GGA-PBE run on Sn2ZrGeSi2N8 (space group Pm) (remark: doubtful: the cell and its end members may not have kept one structure) finished: energy of mixing from Sn3GeSi2N8 and Zr3GeSi2N8 in the Pm structure = -7.139 meV/atom